Computed values

crystal, case, functional, remark, result
amorphous Si3N4 with surface densities of 4.3 NH2 and 4.3 NH per nm², "reaction [C3H4F3S]* + MoO2Cl2 → Cl* + [C3H4F3S]MoO2Cl at a full inhibitor layer of CF3C2H4SH (bound by CF3C2H4SH + NH2* → C3H4SF3* + NH3; 3.4 per nm²), 1.16 nm² slab cell, gas phase at 10 Pa", transition-state theory on r²SCAN+rVV10, not checked against measurements; its edge-sharing tetrahedra may be unusually reactive; one patch of a glass that a learned potential made; the slab has a lower form; with estimated vibrations, −kB d ln k_des/d(1/T) of the gaseous product at 400 °C 0.84 eV; log10(A_des / s⁻¹) for the gaseous product at 400 °C 19.2; base-10 logarithm of the product desorption rate constant in s⁻¹ at 400 °C 12.8
a-HfO2 with a surface OH coverage of 6.7 per nm², "reaction O-H* + HfI4 → O-HfI3* + HI at a full inhibitor layer of bis(dimethylamino)dimethylsilane (bound by SiMe2(NMe2)2 + H* → SiC4H12N* + C2H7N; 1.7 per nm²), less one molecule per cell,, 1.19 nm² slab cell, gas phase at 10 Pa", transition-state theory on r²SCAN+rVV10, not checked against measurements; one patch of a glass that a learned potential made; other bonds change too; with estimated vibrations, −kB d ln k_des/d(1/T) of the gaseous product at 250 °C 0.55 eV; log10(A_des / s⁻¹) for the gaseous product at 250 °C 15.5; base-10 logarithm of the product desorption rate constant in s⁻¹ at 250 °C 10.2
a-Ta2O5 with a surface OH coverage of 4.7 per nm², "reaction C5H13O3Si* + H* → C5H14O3Si at a full inhibitor layer of trimethoxy(propyl)silane (bound by Si(nPr)(OMe)3 + H* → SiC5H13O2* + CH4O; 1.6 per nm²), surface cell area 1.27 nm²", transition-state theory on HSE06-D3(BJ)//r²SCAN+rVV10, r2SCAN+rVV10 missed its lab check on layers' densities and losses; one patch of a glass that a learned potential made; other bonds change too; the slab has a lower form, −kB d ln k_des/d(1/T) of the gaseous product at 250 °C 1.88 eV; base-10 logarithm of the product desorption rate constant in s⁻¹ at 250 °C 3.0
a-Al2O3 with a surface OH coverage of 7.2 per nm², "reaction [C5H7O2]* + Mo(cht)(CO)3 → [C5H7O2]Mo(cht)(CO)2* + CO (Mo(cht)(CO)3 = tricarbonyl(cycloheptatriene)molybdenum) at a full inhibitor layer of acetylacetone (enol) (bound by Hacac + OH* → C5H7O2* + H2O; 3.6 per nm²), 1.11 nm² slab cell, gas phase at 10 Pa", transition-state theory on optB88-vdW//r²SCAN+rVV10, not checked against measurements; one patch of a glass that a learned potential made; the separated products may be too high; the slab has a lower form; with estimated vibrations, −kB d ln k_des/d(1/T) of the gaseous product at 250 °C 0.50 eV; base-10 logarithm of the product desorption rate constant in s⁻¹ at 250 °C 9.5
"methylated amorphous SiO2 (a model of SiOCH), with 2.8 Si-CH3 and 1.4 OH per nm²", "reaction [CHO2]* + Ru(EtCp)2 → EtCp* + [CHO2]Ru(EtCp) (Ru(EtCp)2 = bis(ethylcyclopentadienyl)ruthenium) at a full inhibitor layer of HCOOH (bound by HCOOH + OH* → CHO2* + H2O; 1.4 per nm²), 1.45 nm² cell, gas at 10 Pa", transition-state theory on r²SCAN+rVV10, not checked against measurements; one patch of a glass that a learned potential made; the slab may have a lower form; with estimated vibrations, −kB d ln k_des/d(1/T) of the gaseous product at 250 °C 1.05 eV; log10(A_des / s⁻¹) for the gaseous product at 250 °C 16.9; base-10 logarithm of the product desorption rate constant in s⁻¹ at 250 °C 6.7
H-passivated Si(100)-2×1 with each dimer atom bonded to one H, "reaction Si-H* + RuCp2 → Si-Ru(C5H5)* + CpH (RuCp2 = bis(cyclopentadienyl)ruthenium), 1.18 nm² slab cell, gas phase at 10 Pa", transition-state theory on rev-vdW-DF2//r²SCAN+rVV10, not checked against measurements, −kB d ln k_des/d(1/T) of the gaseous product at 250 °C 0.55 eV; base-10 logarithm of the product desorption rate constant in s⁻¹ at 250 °C 12.8
"hydroxylated monoclinic ZrO2(-111), with 4.5 bridging OH per nm²", "reaction OH* + BuPO3H2 → O2P(OH)Bu* + H2O (BuPO3H2 = butylphosphonic acid), 1.33 nm² cell, gas at 10 Pa", transition-state theory on optB88-vdW//r²SCAN+rVV10, not checked against measurements; an upper limit; with estimated vibrations, −kB d ln k_des/d(1/T) of the gaseous product at 250 °C 1.26 eV; base-10 logarithm of the product desorption rate constant in s⁻¹ at 250 °C 4.3
a-TiO2 with a surface OH coverage of 4.1 per nm², "reaction O-H* + HfCp(NMe2)3 → O-Hf(C5H5)(NMe2)2* + HNMe2 (HfCp(NMe2)3 = (cyclopentadienyl)tris(dimethylamido)hafnium), 1.46 nm² slab cell, gas phase at 10 Pa", transition-state theory on rev-vdW-DF2//r²SCAN+rVV10, not checked against measurements; an upper limit; one patch of a glass that a learned potential made, −kB d ln k_des/d(1/T) of the gaseous product at 250 °C 1.20 eV; base-10 logarithm of the product desorption rate constant in s⁻¹ at 250 °C 6.8